Simulation summary

La2PdTe (Cmcm) was studied in r2SCAN+rVV10, where its C11 equals 90.5 GPa, its C12 equals 43.4 GPa, its C13 equals 56.0 GPa, its C22 equals 102 GPa, its C23 equals 46.1 GPa and its C33 equals 87.8 GPa. Within r2SCAN+U, Fe2OF3 (No. 63) is found to have a N_v at room temperature of 1.6e+21 cm^-3, a splitting between the top valence band and the next same-spin band of 0.32 eV and a splitting between the highest spin-up and highest spin-down valence states of 1.34 eV.